First-principles data

We ran HSE06 ΔSCF on r2SCAN+rVV10 geometries on a surface O atom (bonded to Si; accepting 2 H bonds from O; 0.4 Å below the adsorbate-free surface's top heavy atom) beside reacted 1,3-dimethylimidazol-2-ylidene (turned into C5H9N2 (with H from the slab, with no bond to the surface)) on α-cristobalite SiO2(101) slab with single (Q3) silanols at a coverage of 4.9 nm⁻² (areal coverage of 0.61 per square nanometer) (remark: its lab check passed, but had no case like this; other products may be lower) and found that its O 1s core ionization energy (relative to the vacuum level of the surface with no adsorbate, calibrated using one experimental peak) is 535.22 eV and its binding energy offset of the oxygen 1s photoemission peak from the substrate's own peak is -2.73 eV.